First-principles data

WSi<sub>2</sub> [No. 139], Ru solute, chemical potentials bounded by the elemental phases or spontaneous vacancy formation, competing compounds not considered | RPBE on r2SCAN geometries (remark: not checked against measurements; may not be converged with the cell's size; this route is in doubt) | equilibrium E<sub>a</sub> for interstitial diffusion from the ground-state site, W-rich: 7.32 eV | equilibrium E<sub>a</sub> for interstitial diffusion from the ground-state site, Si-rich: 8.22 eV
TiSi<sub>2</sub> [No. 70], Mn solute, chemical potentials bounded by the elemental phases or spontaneous vacancy formation, competing compounds not considered | optB86b-vdW on r2SCAN geometries (remark: not checked against measurements) | equilibrium E<sub>a</sub> for interstitial diffusion from the ground-state site, Ti-rich: 2.01 eV | equilibrium E<sub>a</sub> for interstitial diffusion from the ground-state site, Si-rich: 3.27 eV